Computed values

formula & space group & method & average volume per atom [A^3/atom] \\
\hline
NbAsSe & Immm, orthorhombic & TM & 18.5 \\